Compound	Symmetry	Method	Remark	Energy of mixing from InGaAl2N4 and InBAl2N4 in the Pm structure [meV/atom]
In2GaBAl4N8	No. 8	DFT (PBE)	doubtful: it includes the strain energy of another functional's geometry	22.74